Calculated properties

r2SCAN-D4//ωB97X-D3(BJ) predicts that the gas-phase dissociation La(SiMe3)Cl2 → LaCl2 + SiMe3 (remark: not checked against measurements) has a bond dissociation energy at 0 K of 2.14 eV.
r2SCAN+rVV10 on rescaled r2SCAN geometries predicts that the V_Si–Cl complex in Mo$_{3}$Si (space group Pm$\bar{3}$n, No. 223) (chlorine with 12 Mo in its first coordination shell) (remark: not checked against measurements) has a binding energy of interstitial Cl to the vacancy (positive if they attract, without zero-point energy) of 6.37 eV and a binding energy of interstitial Cl to the vacancy (positive if they attract, with zero-point energy from r2SCAN) of 6.41 eV.
rev-vdW-DF2 predicts that the reaction Al(CH3)2Cl* → Al(CH3)Cl* + CH3* on Al-terminated γ-TiAl(110) precovered with 3.7 CH3CH(CH3)O per nm² (1.37 nm² of surface per periodic cell) (remark: this method missed its lab check on clean surfaces' barriers; the layer rearranges into a higher form than its reference, and a lower one may exist; the search may have missed a lower arrangement of the layer; any barrier to entering the layer is left out; no saddle, as the path falls straight to the products) has an energy of the proposed path's top relative to the gas-phase reactant of -0.23 eV.
optB86b-vdW on r2SCAN geometries gives vacancy-mediated migration of Al in NbSi$_{2}$ (space group P6$_{2}$22, No. 180) (Si sublattice, paired with V_Si, rich limits at the elemental references or the onset of spontaneous vacancy formation, other compounds not considered) (remark: the same calculation in r2SCAN missed its lab check; diffusion in real samples may be far faster) an activation energy of diffusion with equilibrium vacancies (Nb-rich) of 2.38 eV and an activation energy of diffusion with equilibrium vacancies (Si-rich) of 3.18 eV.
ωB97M-V/SMD//B3LYP-D4 predicts that aqueous-phase Si–O bond cleavage by H2O in a Si(CH$_{3}$)$_{2}$(OH)-OH cluster model of low-k organosilicate glass (in neat water with 3 additional explicit waters, associative route) (remark: this method missed its lab check) has an electronic energy of the reactant complex relative to the separated reactants of -36.3 kJ/mol, an electronic energy of the first transition state relative to the separated reactants (Si-O forms and 3 H transfers) of 85.2 kJ/mol, an electronic energy of the first intermediate relative to the separated reactants (adduct) of 68.3 kJ/mol, an electronic energy of the second transition state relative to the separated reactants (H transfer) of 83.1 kJ/mol, an electronic energy of the second intermediate relative to the separated reactants (adduct) of 74.6 kJ/mol and an electronic energy of the third transition state relative to the separated reactants (H transfer) of 83.0 kJ/mol.
optB88-vdW//rev-vdW-DF2 predicts that AlHCl2* → AlCl2* + H* on Al/Cu-terminated θ-CuAl2(101) (remark: the same calculation in rev-vdW-DF2 missed its lab check) has an activation barrier from the adsorbed reactant of 0.16 eV and an energy of the transition state relative to the gas-phase reactant of -1.27 eV.
DFT-r2SCAN gives As on Ge's site next to N on Ge's site in diamond-cubic Ge (space group Fd-3m) (in its lowest form at each charge) a relaxation volume (charge 0) of -18.4 Å³, a slope of the formation energy with tensile biaxial strain in the (001) plane (charge 0) of 107 meV/%, a slope of the formation energy with tensile strain under uniaxial stress along [110] (charge 0, minimum over orientations) of -17 meV/% and a slope of the formation energy with tensile strain under uniaxial stress along [110] (charge 0, maximum over orientations) of 123 meV/%.
DFT-r2SCAN gives the S-doped (21$\bar{3}$1) twin boundary in hcp Ru (interstitial site, solute coverage 3.21 atoms/nm²) a shortest S-Ru distance of 2.21 Å, a Bader charge of the S solute of -0.59 e and an expansion normal to the boundary, relative to the clean one of 0.31 Å.
DFT-r2SCAN gives antimony-doped Si$_{3}$Ge (P-4m2) containing 1.9×10²⁰ cm⁻³ of substitutional Sb_Si (0.521% of that sublattice) (ordered alloy, periodic neutral dopants, site beside 2 Si and 2 Ge, undoped r2SCAN lattice, site symmetry mm2, no SOC) (remark: the same calculation in HSE06 missed its lab check; another form is close in energy, and other methods may prefer it) an optical effective mass along c (undoped host with as many electrons in rigid bands) of 0.311 m_e and an optical effective mass perpendicular to c (undoped host with as many electrons in rigid bands) of 0.581 m_e.
r2SCAN molecular dynamics predicts that one impact of a neutral 35 eV Ar atom on p(2×2) buckled-dimer model of the bare Si$_{0.5}$Ge$_{0.5}$(100) surface (impact along the surface normal, aimed at 0.1 Å from the centre of the broadest gap between the top-lying atoms, b = 0.51 Å relative to Ge 2.9 Å below the top and b = 1.52 Å relative to Ge 4.3 Å below the top, slab at 0 K, depths from the host's highest atom, sign negative above it) (remark: one trajectory, not a mean) has a depth of the projectile (at 33.8 fs) of 1.71 Å, a depth of the projectile (at 35.4 fs) of 1.78 Å, a depth of the projectile (at 64.6 fs) of 1.71 Å, a depth of the projectile (at 102.1 fs) of 0.11 Å, a depth of the projectile (at 123.3 fs) of -1.14 Å and a depth of the projectile (at 154.6 fs) of -3.00 Å.
harmonic transition-state theory on RPBE//rev-vdW-DF2 predicts that the formation of SiH$_{3}$* and iPr-amd* from SiH$_{3}$N(C(CH$_{3}$)(NCH(CH$_{3}$)$_{2}$))(CH(CH$_{3}$)$_{2}$)* on the CoSi$_{2}$(110) surface terminated by Co and Si atoms (iPr-amd: N,N'-diisopropylacetamidinate) (remark: a lower, chelated state may have been missed; the path may rise further; it probably has a faster way to split; only an estimate, as no saddle converged; the reactant is unbound in this method, so this means little) has a log10 of the forward rate constant in s⁻¹ (200 °C) of 12.5, a log10 of the forward rate constant in s⁻¹ (300 °C) of 12.4 and a log10 of the forward rate constant in s⁻¹ (400 °C) of 12.4.
r2SCAN+rVV10 predicts that initially bare amorphous-phase Al$_{2}$O$_{3}$ with 2.7 × 10¹⁴ S atoms/cm² incorporated in place of O (simulation cell with a 1.11 nm² cross-section parallel to the surface) (remark: a rebuilt layer, which a real surface needn't reach; one patch of a glass that a learned potential made) has a mean Bader charge before the modification (surface Al bonded to 1 S of the added atoms) of 2.58 e, a mean Bader charge after the modification (surface Al bonded to 1 S of the added atoms) of 2.52 e, a mean length of the intact back bonds to O before the modification (surface Al bonded to 1 S of the added atoms) of 1.812 Å and a mean length of the intact back bonds to O after the modification (surface Al bonded to 1 S of the added atoms) of 1.802 Å.
DD-PBE0 on HSE06 geometries gives substitutional W on the Al site (W$_\text{Al}$) in wurtzite AlN (charge 0, spin 3/2, about Cs symmetry, nucleus: Al with 4 N at 1.88 to 1.89 Å, 3.23 Å from the atom with the most spin) (remark: the ground state is unsure; the isotropic part lacks core polarization) an isotropic ²⁷Al hyperfine coupling a of 14.5 MHz and an axial ²⁷Al hyperfine coupling b (A∥ = a + 2b) of 1.10 MHz.
r2SCAN+rVV10 gives fluorinated rutile GeO$_{2}$(110) with 5.6 terminal F/nm² and 5.6 bridging F/nm², plus 3.7 adsorbed HF/nm² (simulation cell with a 1.07 nm² cross-section parallel to the surface) (remark: a rebuilt layer, which a real surface needn't reach; sensitive to the slab's thickness) a mean Bader charge (added H bonded to 1 O) of 0.66 e and a mean H-O bond length (added H bonded to 1 O) of 0.988 Å.
HSE06 (partly with r2SCAN force constants) + T-matrix and Boltzmann transport gives substitutional Re on the Ga site (Re$_\text{Ga}$) in wurtzite GaN (space group P6$_{3}$mc, No. 186) (charge state +2, 2 unpaired electrons, free-carrier scattering neglected, defect concentration 1 × 10²⁰ cm⁻³) (remark: the same calculation in r2SCAN missed its lab check on dopants that give free carriers; the defect's scattering is probably a little low; leaves out scattering by the defect's spin or reorientation; from a small supercell, whose images affect the defect strongly) a mean phonon-defect scattering rate (1 THz) of 0.19 ns⁻¹, a mean phonon-defect scattering rate (1.5 THz) of 1.3 ns⁻¹, a mean phonon-defect scattering rate (2 THz) of 6.8 ns⁻¹, a mean phonon-defect scattering rate (3 THz) of 160 ns⁻¹, a mean phonon-defect scattering rate (4 THz) of 77 ns⁻¹ and a mean phonon-defect scattering rate (6 THz) of 62 ns⁻¹.
DD-PBE0 on HSE06 geometries predicts that Lu on Hf's site in monoclinic HfO2 (space group P21/c) (charge +1, spin 1, about C1 symmetry, nucleus: Lu with 7 O at 2.15 to 2.35 Å, part of the defect, 2.35 Å from the atom with the most spin) (remark: a lower, rearranged state exists) has a net spin on the atom (in its Voronoi cell) of -0.001 electrons.
r2SCAN ΔSCF on HSE06 geometries predicts that an O atom (bonded to 2 Si at 1.63 to 1.65 Å with an angle of 166°; 4.7 Å from the defect's centre; 2.6 Å into the amorphous SiO2 from the Si/SiO2 interface at the channel's lower face) at an O vacancy (charge 0; 0.9 Å into the amorphous Hf0.5Zr0.5O2 from the SiO2/Hf0.5Zr0.5O2 interface nearest the channel's lower face) in a stack of Hf$_{0.5}$Zr$_{0.5}$O$_{2}$/SiO$_{2}$ on a (001)-oriented silicon substrate (remark: atoms' shifts narrowly missed their lab check; one small model of the interface) has a core-level O 1s binding-energy shift (relative to the mean line inside the amorphous SiO2 on the channel's upper face without the defect) of -0.03 eV.
HSE06 on r2SCAN geometries predicts that an O atom (bonded to 2 Ga and 1 Zn at 1.82 to 1.99 Å) in amorphous indium gallium zinc oxide with an atomic ratio of In:Ga:Zn = 3:1:1 (pristine, quenched model 6) (remark: such values missed their lab check; a learned potential made the glass) has a quadrupole coupling C_Q of ¹⁷O of 4.18 MHz.
ωB97M-V//r2SCAN+rVV10 gives the reaction Zr(HCOO)3* + F* → Zr vacancy + ZrF(HCOO)3(g) at a top Zr atom (originally bonded to 6 F) on β-phase ZrF$_{4}$($\bar{1}$11) (simulation cell with a 1.80 nm² cross-section parallel to the surface) (remark: not checked against measurements) a desorption energy of the etch product of 3.27 eV.
ωB97X-D3(BJ) gives vapor-phase BCl$_{3}$ addition to VOCl$_{3}$ producing V(BCl$_{2}$O)Cl$_{4}$ a transition-state entropy at 298 K and 1 bar (relative to the separated reactants, singlet path, step 2 of 2) of -176.8 J/(mol K) and a zero-point contribution to the transition-state enthalpy (relative to the separated reactants, singlet path, step 2 of 2) of 2.6 kJ/mol.
B3LYP-D4/C-PCM predicts that the second transition state for Si–O bond breaking in SiO$_{2}$ wet etching by aqueous F⁻ (cluster model SiF$_{3}$-OSi(OH)$_{3}$) (4 further explicit waters, etchant at 1 mol/L, associative path; at this point: Si-O forms) has a Si-O distance (bond to the leaving group) of 1.674 Å, a magnitude of the imaginary frequency of 75 cm-1, a Si-O distance (forming bond) of 2.762 Å and an angle between the forming bond and the bond to the leaving group of 77 degrees.
DD-PBE0 on HSE06 geometries predicts that substitutional Sc on the Hf site adjacent to substitutional C on the O site (Sc$_\text{Hf}$–C$_\text{O}$) in ordered Hf$_{0.5}$Zr$_{0.5}$O$_{2}$ (space group Pc, No. 7) (polar orthorhombic phase, Hf and Zr in alternate (001) planes, charge +2, spin 1/2, on the O site with 1 Hf and 2 Zr at a mean 2.11 Å, about C1 symmetry, nucleus: Zr with 7 O at 2.09 to 2.26 Å, 3.21 Å from the atom with the most spin) has a net spin on the atom (in its Voronoi cell) of 0.010 electrons.
RPBE at r2SCAN's lattice gives substitutional Si on the Ga site adjacent to substitutional N on the O site (Si$_\text{Ga}$–N$_\text{O}$) in monoclinic Ga$_{2}$O$_{3}$ (charge 0, at a 4-fold site of O and a 4-fold site of Ga, Cs symmetry, local vibrational mode: the 3rd highest of 4) (remark: its lab check passed, but had no case like this; may lie within the host's longitudinal optical band) a harmonic wavenumber of 821 cm-1.
DFT-HSE06 gives B on Mg's site next to Ti on Mg's site in MgO (space group Fm-3m) (charge +1, spin 1, about C1 symmetry, nucleus: O with 4 Mg at 2.01 to 2.08 Å and 1 Ti at 2.08 Å, 2.08 Å from the atom with the most spin) a principal ¹⁷O hyperfine value (smallest in size) of -1.87 MHz, a principal ¹⁷O hyperfine value (middle in size) of 2.88 MHz, a principal ¹⁷O hyperfine value (largest in size) of 3.87 MHz and a core-polarization part of the isotropic ¹⁷O hyperfine coupling of 0.38 MHz.